- NdYbS3 [Cmcm], (011) face, terminated by S over S, S and Nd2Yb2: r²SCAN (remark: 4f moments left out) magnetic moment within the atomic spheres of the uppermost Yb atoms 0.69 μB